hybrid DFT (HSE06) predicts that GdLu3O6 [Ibca] has a calculated lowest direct bandgap of 5.15 eV and a bandgap calculated with spin–orbit coupling (SOC) of 5.03 eV.
DFT (r2SCAN) gives MgPtSn [P-62m] a V/N of 19.1 Å^3/atom.
DFT (r2SCAN) predicts that ZnBe7O8 [P-42m] has a ΔEf of -2.74 eV per atom.
hybrid DFT (HSE06) predicts that LiCu3HfTiO6 [C2] has a ΔEf of -2.16 eV per atom.
r2SCAN+D4, with independent particles predicts that TaAlSi [Cmcm] has an Im(ñ) of the film at 365 nm of 2.78 and a n_film(365 nm) of 4.01.
Boltzmann equation in PET-OMat, on a structure that the potential relaxed and DFT didn't predicts that SrV2O3 [P-3m1] (temperature: 300) has a directionally averaged lattice contribution to the thermal conductivity at 300 K (MLFF + BTE) of 10.18 W m⁻¹ K⁻¹, a largest eigenvalue of the κl tensor at 300 K (MLIP + BTE) of 11.02 W m⁻¹ K⁻¹, a lowest directional lattice thermal conductivity at 300 K from the Boltzmann transport equation with a machine-learning interatomic potential of 8.49 W m⁻¹ K⁻¹, a ratio of largest to smallest principal lattice thermal conductivity at 300 K from the phonon Boltzmann equation with a machine-learnt potential of 1.30, a mean phonon thermal conductivity κph at 300 K for isotopically pure material (Boltzmann transport, machine-learned force field) of 10.21 W m⁻¹ K⁻¹ and an average phonon linewidth-to-frequency ratio at 300 K from the Boltzmann transport equation with a machine-learned interatomic potential of 1.72 %.
a learned potential, harmonic, on a structure that the potential relaxed and DFT didn't predicts that HfGeMoN4 [P4_122] has a wavenumber of the lowest-lying q = 0 optical phonon computed with an ML potential (negative for an unstable mode) of -200 cm-1, a highest Γ-point phonon frequency without LO-TO splitting (machine-learning potential) of 815 cm-1, a lowest phonon frequency at cell-doubling wavevectors from a machine-learning potential (negative if imaginary) of -197 cm-1, a largest imaginary phonon frequency from a machine-learning potential (given as negative, 0 if none) of -200 cm-1 and a MLIP maximum phonon frequency of 815 cm-1.
phonons alone in r2SCAN, at 300 K gives Sc2ZnC [P4/nmm] (spin-orbit: if heavy) a ρph(300 K) from r2SCAN with any SOC correction of 38.57 μΩ-cm and an electron λ_mfp (300 K, r2SCAN, any SOC correction applied) of 8.9 nm.
DFT (r2SCAN) predicts that CsTiO(NO3)3 [P2_1] has a bulk elastic modulus of 7 GPa.
DFT (r2SCAN) gives niobium monoselenide [R-3m] a density of 7.20 g/cm3, a ΔE vs. competing phases of 541 meV atom⁻¹ and a cohesive energy of the solid of 4.84 eV per atom.
r2SCAN+rVV10 gives NaAl2GeAs [P3m1] a ΔEf of -0.39 eV per atom.
DFT (r2SCAN) predicts that K3Mo4O12 [Im-3m] has an energy width ΔE of the transparent range above the lowest plasmon resonance of 1.05 eV, a hyperbolic bandwidth of 0.00 eV, a chroma C* of 51, a L* of 29, a redness (a*) of 44 and a colour coordinate b* of -26.
DFT (r2SCAN) gives GaRh3O6 [R3] a net magnetic moment μ of 0.00 Bohr magnetons per atom.
DFT (r2SCAN) gives Ti3Cu [Pm-3n] a current spin polarisation (positive for majority spin) of 0.00 %, a smallest unscreened plasma frequency for any polarisation direction of 2.14 eV, an intraband plasma frequency maximised over crystal directions of 2.14 eV, a ρλ product of 18.0 10⁻¹⁶ Ω m², a best-axis resistivity scaling figure of merit ρ0 × λ of 18.0 10⁻¹⁶ Ω m² and a resistivity–mean free path product along the least favorable axis of 18.0 10⁻¹⁶ Ω m².
hybrid DFT (HSE06) predicts that WMoGe2As2 [Cm] has a V/N of 16.6 Å^3/atom.
DFT (r2SCAN) predicts that the lead hafnate(11-20) surface [R3c] has a surface energy γ of 1.28 J/m2.
hybrid DFT (HSE06) gives Ag5Ta3F20 [Cmm2] a net magnetic moment μ of 0.00 Bohr magnetons per atom.
DFT (r2SCAN) gives TaIr6InB [F-43m] a bulk elastic modulus of 305 GPa.
r2SCAN+rVV10 gives Cu3TaTe3S [R3m] a bulk elastic modulus of 41 GPa.
DFT (r2SCAN) predicts that CaCd2 [P63/mmc] has a density of 5.89 g/cm3, a ΔE vs. competing phases of -43 meV atom⁻¹, a cohesive energy of the solid of 1.78 eV per atom and a DOS at the Fermi level of 0.42 per eV per atom.
r2SCANh predicts that Bi2O3 [C2/m] (remark: without LO-TO splitting) has a highest phonon wavenumber at q = 0 (without LO–TO splitting) of 546 cm-1.
hybrid DFT (HSE06) predicts that Be2Ge5N8 [Pmn2_1] has a calculated band gap Eg of 3.92 eV.
r2SCAN+rVV10 predicts that Mg2HgTe3 [Cc] has a ΔEf of -0.73 eV per atom.
r2SCAN+rVV10 gives the NbTeI(11-23) surface [R3m] (remark: may be polar) a surface energy γ of 0.43 J/m2.